Simulation summary

a-InGaZnO₄ obtained at a quenching rate of 270 K ps⁻¹, O atom (bonded to 1 In, 1 Ga and 2 Zn; 3.82 Å from the defect) at interstitial H (charge +1; as a hydroxyl; nearest metals Ga at 2.4 Å, Zn at 2.5 Å, Ga at 3.2 Å, Ga at 3.3 Å and In at 3.4 Å) by HSE06 on r2SCAN geometries (remark: such values missed their lab check; a learned potential made the glass) → ¹⁷O quadrupolar coupling constant C_Q 2.61 MHz